{"compound": "GaSb", "method": "PBEsol+D3(BJ)", "calculated energy gap between occupied and unoccupied states [eV]": 0.000}